{"compound": "MgSO₄ (magnesium sulfate)", "space_group": "No. 63", "method": "r²SCAN", "formation energy [eV per atom]": -2.18, "observed": "formation enthalpy = -1284.9 kJ/mol (298 K)"}
{"compound": "GaIn₄AsSb₄", "space_group": "No. 44", "method": "PET-OMat-S (machine-learned potential)", "formation energy [eV per atom]": -0.13}
{"compound": "InMo₃", "space_group": "No. 223", "method": "LDA", "formation energy [eV per atom]": 0.11}
{"compound": "Cd₆BeSeTe₆", "space_group": "No. 160", "method": "TM", "remark": "doubtful: it includes the strain energy of another functional's geometry", "formation energy [eV per atom]": -0.28}
{"compound": "SnRhTi", "space_group": "No. 194", "method": "GGA-PBEsol", "formation energy [eV per atom]": -0.64}
{"compound": "ZrGe (zirconium monogermanide)", "space_group": "No. 194", "method": "OFR2", "formation energy [eV per atom]": -0.65}
{"compound": "KSbTe₂", "space_group": "No. 99", "method": "GGA-PBEsol", "formation energy [eV per atom]": -0.37}
{"compound": "Al4Se3S", "space_group": "Cm", "method": "rVV10", "formation energy [eV per atom]": -0.79}
{"compound": "CdSnCl6", "space_group": "R-3", "method": "r²SCAN", "formation energy [eV per atom]": -1.18}
{"compound": "PtSbTe", "space_group": "No. 31", "method": "r²SCAN", "formation energy [eV per atom]": -0.42}
{"compound": "IrCdRbBr₆", "space_group": "No. 149", "method": "LDA", "formation energy [eV per atom]": -1.06}
{"compound": "Ca₂Ba₂SiGeO₈", "space_group": "No. 6", "method": "GAM", "formation energy [eV per atom]": -2.48}
{"compound": "BaSO₄ (barium sulfate)", "space_group": "No. 63", "method": "GGA-PBEsol", "formation energy [eV per atom]": -2.33, "observed": "BaSO4 (barite, Pnma): formation enthalpy = -1465 kJ/mol (298 K)"}
{"compound": "Hg₄S₃Se", "space_group": "No. 139", "method": "AM05", "formation energy [eV per atom]": 0.01}
{"compound": "ScTaO₄ (scandium tantalate)", "space_group": "No. 36", "method": "HSE06", "formation energy [eV per atom]": -3.21}
{"compound": "Zr₂Sc₂Si₃GeAs₄", "space_group": "No. 42", "method": "GGA-PBEsol", "formation energy [eV per atom]": -0.73}
{"compound": "Ni₆NbSi", "space_group": "No. 187", "method": "GGA-PBEsol", "formation energy [eV per atom]": -0.34}
{"compound": "MgHgZn3S3Te2", "space_group": "Cm", "method": "vdW-DF-cx", "remark": "doubtful: it includes the strain energy of another functional's geometry", "formation energy [eV per atom]": -0.63}
{"compound": "Al₃Ni₅", "space_group": "No. 65", "method": "r²SCAN", "formation energy [eV per atom]": -0.57}
{"compound": "Ga₂Au₂MgBa", "space_group": "No. 164", "method": "GGA-PBEsol", "formation energy [eV per atom]": -0.60}
{"compound": "SrSnS2", "space_group": "Pm", "method": "MS1", "formation energy [eV per atom]": -1.35}
{"compound": "SnZnNa₂S₄", "space_group": "No. 121", "method": "HSE06", "formation energy [eV per atom]": -0.91}
{"compound": "W₂NbTiN₄", "space_group": "No. 25", "method": "GGA-PBEsol", "formation energy [eV per atom]": -0.98}
{"compound": "Ni₃IrCo₅", "space_group": "No. 157", "method": "LDA", "remark": "doubtful: it includes the strain energy of another functional's geometry", "formation energy [eV per atom]": 0.05}
{"compound": "GaNi₂V", "space_group": "No. 123", "method": "r²SCAN", "formation energy [eV per atom]": -0.25}
{"compound": "V₄GeTe₈", "space_group": "No. 216", "method": "LDA", "remark": "doubtful: it includes the strain energy of another functional's geometry", "formation energy [eV per atom]": -0.27}
{"compound": "AgRh₂La₂", "space_group": "No. 10", "method": "BEEF-vdW", "remark": "doubtful: it includes the strain energy of another functional's geometry", "formation energy [eV per atom]": -0.61}
{"compound": "K3RbZnAs2", "space_group": "R3m", "method": "GGA-PBEsol", "formation energy [eV per atom]": -0.41}
{"compound": "Pb₇S₂SeTe₄", "space_group": "No. 160", "method": "LDA", "formation energy [eV per atom]": -0.44}
{"compound": "InWV₂", "space_group": "No. 123", "method": "HSE06", "remark": "doubtful: a missing or small moment may come from starting with too little spin, or none", "formation energy [eV per atom]": 0.03}
{"compound": "CuCo₃NiTa", "space_group": "No. 160", "method": "GGA-PBEsol", "formation energy [eV per atom]": -0.04}
{"compound": "AlAgCu4", "space_group": "F-43m", "method": "HSE06", "formation energy [eV per atom]": 0.00}